Computed values

α-SnO, vacancy on the O sublattice (V$_{\mathrm{O}}$), spin magnetic moments of 1 and 0 μB in charge states +1 and 0, respectively; HISS (remark: one charge is never the lowest (negative U); such values missed their lab check); structural relaxation energy of the q = +1 state from the atomic positions of the q = 0 state: 0.47 eV; Huang–Rhys factor in charge state +1, starting from the geometry of charge state 0: 22; effective phonon frequency ħΩ for charge state +1 in the +1/0 configuration coordinate diagram: 17 meV; structural relaxation energy of the q = 0 state from the atomic positions of the q = +1 state: 0.52 eV; Huang–Rhys factor in charge state 0, starting from the geometry of charge state +1: 23; effective phonon frequency ħΩ for charge state 0 in the +1/0 configuration coordinate diagram: 18 meV
InGaZnO$_4$ in P2/m, W atom occupying an In lattice site paired with a vacancy on the Zn sublattice (W$_{\mathrm{In}}$–V$_{\mathrm{Zn}}$), ordered cation arrangement, at the In site with 6 O nearest neighbours, mean distance 2.19 Å, net magnetization 1 μB in charge state +2 and 0 μB in charge state +1; r2SCAN (remark: one charge would lose its carrier to a band; from an extrapolated curve; such values missed their lab check); structural relaxation energy of the q = +2 state from the atomic positions of the q = +1 state: 0.38 eV; Huang–Rhys factor in charge state +2, starting from the geometry of charge state +1: 7.9
3C-SiC in F-43m, Mg on Si's site, net spin 3 μB at charge +1 and 2 μB at charge 0; HSE06 (remark: such values missed their lab check); structural relaxation energy of the q = +1 state from the atomic positions of the q = 0 state: 0.31 eV; Huang–Rhys factor in charge state +1, starting from the geometry of charge state 0: 4.7; effective phonon frequency ħΩ for charge state +1 in the +1/0 configuration coordinate diagram: 57 meV; structural relaxation energy of the q = 0 state from the atomic positions of the q = +1 state: 0.35 eV; Huang–Rhys factor in charge state 0, starting from the geometry of charge state +1: 4.9; effective phonon frequency ħΩ for charge state 0 in the +1/0 configuration coordinate diagram: 62 meV
ZnO, P atom occupying an O lattice site (P$_{\mathrm{O}}$), spin magnetic moments of 0 and 1 μB in charge states +7 and +6, respectively; r2SCAN (remark: it has rearranged away from the named sites; the same atoms are lower as another defect; an unsure charge correction; one charge would lose its carrier to a band; such values missed their lab check); structural relaxation energy of the q = +7 state from the atomic positions of the q = +6 state: 1.10 eV
alpha-Al$_2$O$_3$ in R$\bar{3}$c, C atom occupying an O lattice site (C$_{\mathrm{O}}$), spin magnetic moments of 1 and 2 μB in charge states +1 and 0, respectively; HISS (remark: one charge is never the lowest (negative U); a lower electronic state was found; such values missed their lab check); structural relaxation energy of the q = +1 state from the atomic positions of the q = 0 state: 2.00 eV; structural relaxation energy of the q = 0 state from the atomic positions of the q = +1 state: 5.52 eV
C in Fd-3m, W on C's site, net spin 0 μB at charge -2 and 1 μB at charge -3; r2SCAN (remark: an unsure charge correction; one charge would lose its carrier to a band; such values missed their lab check); structural relaxation energy of the q = -2 state from the atomic positions of the q = -3 state: 0.39 eV; Huang–Rhys factor in charge state -2, starting from the geometry of charge state -3: 11; effective phonon frequency ħΩ for charge state -2 in the -2/-3 configuration coordinate diagram: 35 meV; structural relaxation energy of the q = -3 state from the atomic positions of the q = -2 state: 0.49 eV; Huang–Rhys factor in charge state -3, starting from the geometry of charge state -2: 16; effective phonon frequency ħΩ for charge state -3 in the -2/-3 configuration coordinate diagram: 30 meV
ordered Hf$_{0.5}$Zr$_{0.5}$O$_2$ in Pc, S atom occupying an O lattice site (S$_{\mathrm{O}}$), on the O sublattice with 2 Hf and 1 Zr neighbours, average bond length 2.11 Å, total magnetization 1 μB for q = +1 and 0 μB for q = 0; DD-r2SCAN (remark: one charge is never the lowest (negative U); such values missed their lab check); structural relaxation energy of the q = +1 state from the atomic positions of the q = 0 state: 0.94 eV; Huang–Rhys factor in charge state +1, starting from the geometry of charge state 0: 26; effective phonon frequency ħΩ for charge state +1 in the +1/0 configuration coordinate diagram: 29 meV; structural relaxation energy of the q = 0 state from the atomic positions of the q = +1 state: 1.03 eV; Huang–Rhys factor in charge state 0, starting from the geometry of charge state +1: 29; effective phonon frequency ħΩ for charge state 0 in the +1/0 configuration coordinate diagram: 29 meV
monoclinic Ga$_2$O$_3$, interstitial H paired with the O self-interstitial (H$_{\mathrm{i}}$–O$_{\mathrm{i}}$), net spin moment: 1 μB for charge 0, 0 μB for charge -1, metastable defect configuration for charge -1; r2SCAN (remark: one charge is never the lowest (negative U); such values missed their lab check); structural relaxation energy of the q = 0 state from the atomic positions of the q = -1 state: 1.37 eV; Huang–Rhys factor in charge state 0, starting from the geometry of charge state -1: 41; effective phonon frequency ħΩ for charge state 0 in the 0/-1 configuration coordinate diagram: 29 meV; structural relaxation energy of the q = -1 state from the atomic positions of the q = 0 state: 1.95 eV; Huang–Rhys factor in charge state -1, starting from the geometry of charge state 0: 49; effective phonon frequency ħΩ for charge state -1 in the 0/-1 configuration coordinate diagram: 36 meV
β-Si$_3$N$_4$, Al atom occupying a Si lattice site paired with a Si antisite on the N site (Al$_{\mathrm{Si}}$–Si$_{\mathrm{N}}$), 3-coordinate N site, mean N–Si bond length 1.73 Å, spin-only moments 1 μB (charge +3) and 0 μB (charge +2), charge +3 in a higher-lying local minimum; DD-r2SCAN (remark: it has rearranged away from the named sites; one charge is never the lowest (negative U); such values missed their lab check); structural relaxation energy of the q = +3 state from the atomic positions of the q = +2 state: 0.89 eV; Huang–Rhys factor in charge state +3, starting from the geometry of charge state +2: 14; effective phonon frequency ħΩ for charge state +3 in the +3/+2 configuration coordinate diagram: 53 meV; structural relaxation energy of the q = +2 state from the atomic positions of the q = +3 state: 1.01 eV; Huang–Rhys factor in charge state +2, starting from the geometry of charge state +3: 15; effective phonon frequency ħΩ for charge state +2 in the +3/+2 configuration coordinate diagram: 59 meV
MgO in Fm-3m, Hg on Mg's site, net spin 2 μB at charge +2 and 1 μB at charge +1; r2SCAN (remark: one charge would lose its carrier to a band; from an extrapolated curve; such values missed their lab check); structural relaxation energy of the q = +2 state from the atomic positions of the q = +1 state: 0.76 eV; Huang–Rhys factor in charge state +2, starting from the geometry of charge state +1: 11
Si$_2$N$_2$O in Cmc2$_1$, Ti atom occupying a Si lattice site (Ti$_{\mathrm{Si}}$), net spin moment: 2 μB for charge -2, 1 μB for charge -3, metastable defect configuration for charge -2; HISS (remark: one charge is never the lowest (negative U); such values missed their lab check); structural relaxation energy of the q = -2 state from the atomic positions of the q = -3 state: 1.22 eV; Huang–Rhys factor in charge state -2, starting from the geometry of charge state -3: 21; effective phonon frequency ħΩ for charge state -2 in the -2/-3 configuration coordinate diagram: 52 meV; structural relaxation energy of the q = -3 state from the atomic positions of the q = -2 state: 1.37 eV; Huang–Rhys factor in charge state -3, starting from the geometry of charge state -2: 21; effective phonon frequency ħΩ for charge state -3 in the -2/-3 configuration coordinate diagram: 60 meV
AlN, Si atom occupying an Al lattice site paired with a vacancy on the N sublattice (Si$_{\mathrm{Al}}$–V$_{\mathrm{N}}$), spin magnetic moments of 0 and 1 μB in charge states 0 and -1, respectively; DD-r2SCAN (remark: a lower electronic state was found; such values missed their lab check); structural relaxation energy of the q = 0 state from the atomic positions of the q = -1 state: 0.85 eV; Huang–Rhys factor in charge state 0, starting from the geometry of charge state -1: 16; effective phonon frequency ħΩ for charge state 0 in the 0/-1 configuration coordinate diagram: 46 meV; structural relaxation energy of the q = -1 state from the atomic positions of the q = 0 state: 0.84 eV; Huang–Rhys factor in charge state -1, starting from the geometry of charge state 0: 15; effective phonon frequency ħΩ for charge state -1 in the 0/-1 configuration coordinate diagram: 48 meV
fluorite CaF$_2$, La atom occupying a Ca lattice site (La$_{\mathrm{Ca}}$), net spin moment: 1 μB for charge 0, 0 μB for charge -1, metastable defect configuration for charge -1; r2SCAN (remark: one charge would lose its carrier to a band; such values missed their lab check); structural relaxation energy of the q = 0 state from the atomic positions of the q = -1 state: 1.25 eV; Huang–Rhys factor in charge state 0, starting from the geometry of charge state -1: 28; effective phonon frequency ħΩ for charge state 0 in the 0/-1 configuration coordinate diagram: 37 meV; effective phonon frequency ħΩ for charge state -1 in the 0/-1 configuration coordinate diagram: 34 meV; emission FWHM at 0 K for hole capture in charge state -1: 0.59 eV
wurtzite GaN in P63mc, interstitial Ta, net spin 1 μB at charge +4 and 0 μB at charge +3, in a metastable form at charge +4; r2SCAN (remark: the same atoms are lower as another defect; an unsure charge correction; such values missed their lab check); structural relaxation energy of the q = +4 state from the atomic positions of the q = +3 state: 0.65 eV; Huang–Rhys factor in charge state +4, starting from the geometry of charge state +3: 21; effective phonon frequency ħΩ for charge state +4 in the +4/+3 configuration coordinate diagram: 26 meV; structural relaxation energy of the q = +3 state from the atomic positions of the q = +4 state: 0.70 eV; Huang–Rhys factor in charge state +3, starting from the geometry of charge state +4: 22; effective phonon frequency ħΩ for charge state +3 in the +4/+3 configuration coordinate diagram: 27 meV
Si, B on a lattice site paired with interstitial Mn (B$_{\mathrm{Si}}$–Mn$_{\mathrm{i}}$), spin magnetic moments of 5 and 4 μB in charge states +1 and 0, respectively; DD-r2SCAN (remark: such values missed their lab check); structural relaxation energy of the q = +1 state from the atomic positions of the q = 0 state: 0.08 eV; Huang–Rhys factor in charge state +1, starting from the geometry of charge state 0: 2.8; effective phonon frequency ħΩ for charge state +1 in the +1/0 configuration coordinate diagram: 28 meV; structural relaxation energy of the q = 0 state from the atomic positions of the q = +1 state: 0.07 eV; Huang–Rhys factor in charge state 0, starting from the geometry of charge state +1: 2.6; effective phonon frequency ħΩ for charge state 0 in the +1/0 configuration coordinate diagram: 28 meV
bixbyite Sc$_2$O$_3$, interstitial H (H$_{\mathrm{i}}$), spin magnetic moments of 0 and 1 μB in charge states +1 and 0, respectively; DD-r2SCAN (remark: one charge is never the lowest (negative U); from an extrapolated curve; such values missed their lab check); structural relaxation energy of the q = 0 state from the atomic positions of the q = +1 state: 3.92 eV